Computed values

Task: estimate the r²SCAN result for Rb2TlBr3 in Immm.
Answer: calculated smallest direct gap 4.199 eV

Task: estimate the MS-B86bl result for a (100)-oriented surface of SrS3 in Aea2 (13.5 Å film).
Answer: calculated smallest direct gap 1.652 eV

Task: estimate the HSE06 result for the (100) surface of SrAl2Te4 in I422 (16.4 Å film).
Answer: calculated smallest direct gap 2.500 eV

Task: estimate the HSE03 result for the (100) surface of Cs2MgI4 in I4/mmm (14.5 Å film).
Answer: calculated smallest direct gap 3.458 eV